Computed values

crystal & space group & theory & result \\
\hline
rhombohedral ScTlSe2 & R-3m & r2SCAN+rVV10 & density 6.59 g/cm³; energy above competing phases -45 meV/atom; cohesive energy 4.45 eV/atom \\
monoclinic Pt2IrNi2 & C2/m & r2SCAN+rVV10 & density 17.55 g/cm³; energy above competing phases 90 meV/atom; cohesive energy 5.94 eV/atom; states at Fermi level 0.93 per eV per atom \\